First-principles data

monoclinic NbW2Si6 in C2/m, no. 12 by GGA-PBE -> mean density of states in a window of roughly ±0.2 eV centred on E_F 0.256 states/eV per atom
Ti2WSi6, (100) surface slab, ~8 Å thick ({001} of the parent tetragonal lattice), outermost Si replaced by Al by GGA-PBEsol -> mean density of states in a window of roughly ±0.2 eV centred on E_F 0.337 states/eV per atom
RuNiAl2 in P4/mmm by GGA-PBE -> mean density of states in a window of roughly ±0.2 eV centred on E_F 0.351 states/eV per atom, Fermi velocity averaged over the Fermi surface 5.299 10⁵ m/s
hexagonal AuAg3 in P63/mmc, no. 194 by GGA-PBE -> mean density of states in a window of roughly ±0.2 eV centred on E_F 0.294 states/eV per atom
tetragonal Ru2ZnGe in P4/mmm, no. 123 by vdW-DF-cx -> mean density of states in a window of roughly ±0.2 eV centred on E_F 1.038 states/eV per atom, Fermi velocity averaged over the Fermi surface 3.594 10⁵ m/s
hexagonal Ti2InC (11-20) in P63/mmc, no. 194, 7.8 Å thick by r²SCAN -> mean density of states in a window of roughly ±0.2 eV centred on E_F 0.769 states/eV per atom
trigonal Pt2Se3Te in P3m1, no. 156, ultrathin sheet, 2L by PBE+D3(BJ) (remark: doubtful) -> mean density of states in a window of roughly ±0.2 eV centred on E_F 0.239 states/eV per atom
tetragonal TiSb2 (101) in I4/mcm, no. 140, 6.5 Å thick by GGA-PBEsol -> mean density of states in a window of roughly ±0.2 eV centred on E_F 0.631 states/eV per atom
orthorhombic Ti2HfCN2 (010) in Immm, no. 71, 8.8 Å thick by GGA-PBEsol -> mean density of states in a window of roughly ±0.2 eV centred on E_F 0.308 states/eV per atom
hexagonal Fe3Sn (0001) in P63/mmc, no. 194, 8.5 Å thick by LDA (VWN) -> mean density of states in a window of roughly ±0.2 eV centred on E_F 0.775 states/eV per atom, spin polarization near E_F -31.24 %, highest spin magnetic moment among all atomic sites 2.302 μ_B
WGe2 in I4/mmm, (100) surface, 6.7 Å film by GGA-PBEsol -> mean density of states in a window of roughly ±0.2 eV centred on E_F 0.749 states/eV per atom
L10 CuNi (110) in P4/mmm, no. 123, 12.2 Å thick by r²SCAN (remark: doubtful) -> mean density of states in a window of roughly ±0.2 eV centred on E_F 1.149 states/eV per atom